DFT-PBE gives C14 Laves phase SmRu$_2$ a modulus of rigidity of 33.1 GPa and a Young's modulus of elasticity of 93 GPa.
DFT-r2SCAN gives Zr$_2$P$_2$SeS (space group #99) a modulus of rigidity of 32 GPa and a Young's modulus of elasticity of 78 GPa.
DFT-r2SCAN predicts that O3-potassium chromite has a modulus of rigidity of 80 GPa and a Young's modulus of elasticity of 199 GPa.
DFT-r2SCAN predicts that Ni$_2$ZnAl$_2$ (space group #164) has a modulus of rigidity of 74 GPa and a Young's modulus of elasticity of 190 GPa.
DFT-r2SCAN predicts that GdPd$_2$In (space group #225) has a modulus of rigidity of 26.6 GPa and a Young's modulus of elasticity of 74 GPa.
DFT-r2SCAN predicts that TaRhP (space group Pnma) has a modulus of rigidity of 81.3 GPa and a Young's modulus of elasticity of 221 GPa.
DFT-r2SCAN predicts that TiPdGe (space group P21/m) has a modulus of rigidity of 74.8 GPa and a Young's modulus of elasticity of 195 GPa.
DFT-r2SCAN gives Cs$_2$PtC$_2$ (space group #164) a modulus of rigidity of 15 GPa and a Young's modulus of elasticity of 41 GPa.
DFT-r2SCAN gives RbNaCO$_3$ (space group #194) a modulus of rigidity of 15 GPa and a Young's modulus of elasticity of 40 GPa.
DFT-r2SCAN predicts that Sr2CrReO6 (space group Fm-3m) has a modulus of rigidity of 98 GPa and a Young's modulus of elasticity of 250 GPa.
DFT-PBE predicts that La2Zn17 (space group R-3m) has a modulus of rigidity of 49.6 GPa and a Young's modulus of elasticity of 122 GPa.
DFT-r2SCAN predicts that TaCoGa$_8$ (space group #221) has a modulus of rigidity of 60 GPa and a Young's modulus of elasticity of 148 GPa.
r2SCAN+rVV10 gives tetragonal bismuthyl chloride a modulus of rigidity of 34 GPa and a Young's modulus of elasticity of 87 GPa.
r2SCAN+U predicts that vanadium monoxide (space group #59) has a modulus of rigidity of 105 GPa and a Young's modulus of elasticity of 264 GPa.
DFT-r2SCAN gives MgSiO$_2$(OH)$_2$ (space group #6) a modulus of rigidity of 120 GPa and a Young's modulus of elasticity of 286 GPa.
DFT-r2SCAN predicts that Hf$_3$Ti (space group #160) has a modulus of rigidity of 53 GPa and a Young's modulus of elasticity of 138 GPa.